Calculated properties

| formula | symmetry | case | method | result |
|---|---|---|---|---|
| HgSn(BO3)2 | No. 148 | - | r2SCANh | calculated band gap 3.30 eV |
| CsTlO2 | No. 194 | - | r2SCANh | calculated band gap 2.10 eV |
| AgCuCdSiSe4 | No. 82 | - | Boltzmann equation in r2SCAN | share of the lattice thermal conductivity that is tunnelling between modes at 300 K by the Boltzmann equation in r2SCAN 9.58 %; ratio of the best direction's lattice thermal conductivity to the worst's at 300 K by the Boltzmann equation in r2SCAN 1.24; lattice thermal conductivity in its worst direction at 300 K by the Boltzmann equation in r2SCAN 1.01 W/(m K); mean width of the phonons, as a share of their frequency, at 300 K by the Boltzmann equation in r2SCAN 4.28 %; mean lattice thermal conductivity at 300 K by the Boltzmann equation in r2SCAN 1.17 W/(m K) |
| Zn2InPN4 | No. 31 | - | r2SCAN meta-GGA | lattice thermal conductivity along a at 300 K by the Boltzmann equation in r2SCAN 31.46 W/(m K); lattice thermal conductivity along b at 300 K by the Boltzmann equation in r2SCAN 23.59 W/(m K); lattice thermal conductivity along c at 300 K by the Boltzmann equation in r2SCAN 31.29 W/(m K); free path beyond which half of the heat is carried at 300 K by the Boltzmann equation in r2SCAN 367.1 nm; mean lattice thermal conductivity with one isotope of each element at 300 K by the Boltzmann equation in r2SCAN 29.55 W/(m K); share of the heat-carrying phonons' scattering that is by four-phonon collisions at 300 K by the Boltzmann equation in r2SCAN 3.8 % |
| Mg3ZnO4 | No. 31 | (100)-oriented surface | r2SCAN meta-GGA | surface energy 1.46 J/m2 |
| KCaBiCl6 | No. 4 | temperature: 900, bands: hse06, carriers: electrons, doping: 19 | perturbation theory (r2SCAN) | electronic permittivity, as AMSET was given it 3.0 |
| MgGe2O5 | Pbam | (100) surface | r2SCAN meta-GGA | surface energy 1.09 J/m2 |
| Sn3O4 | P21/c | - | r2SCAN+rVV10 | energy of formation -1.65 eV/atom |